{"compound": "beta-Si3N4", "space_group": "P63/m", "system": "P on Si's site next to interstitial H, charge +1, spin 1/2, about C1 symmetry, nucleus: H with 5 N at 2.41 to 2.75 Å and 3 Si at 2.66 to 2.70 Å, part of the defect and with the most spin", "method": "HSE06", "remark": "this charge is never the stable one", "isotropic ¹H hyperfine coupling a [MHz]": 1378, "axial ¹H hyperfine coupling b (A∥ = a + 2b) [MHz]": 1.12, "net spin on the atom (in its Voronoi cell) [electrons]": 0.816, "net s spin on the atom (in its PAW sphere) [electrons]": 0.368, "net p spin on the atom (in its PAW sphere) [electrons]": 0.001}
{"compound": "GaP", "space_group": "F-43m", "system": "Sn on Ga's site at the intrinsic stacking fault on (111), charge +1", "method": "r2SCAN (VASP)", "remark": "not checked against measurements; uncertain by about 0.005 eV from the potential step across the fault", "segregation energy (on the site nearest the fault plane, negative if bound, from the side of the polar fault on which the guest's energy is lower) [eV]": -0.035}
{"compound": "isolated neutral Ge–La diatomic system", "system": "lowest-energy electronic solution found", "method": "scalar-relativistic r2SCAN", "highest occupied orbital energy (0.7 Å apart) [eV]": -3.65, "highest occupied orbital energy (0.8 Å apart) [eV]": -2.40, "highest occupied orbital energy (0.9 Å apart) [eV]": -3.06, "highest occupied orbital energy (1 Å apart) [eV]": -3.37, "highest occupied orbital energy (1.1 Å apart) [eV]": -3.14, "highest occupied orbital energy (1.2 Å apart) [eV]": -2.69}
{"compound": "O at the (11-24)[1-100] symmetric tilt grain boundary in hcp Ru", "system": "one solute atom per 0.65 nm²", "method": "RPBE", "remark": "only its sign in r2SCAN was checked against measurements", "Rice-Wang change in the work of separation per solute atom (negative if embrittling) (solute left where the cleavage finds it) [eV]": -2.33}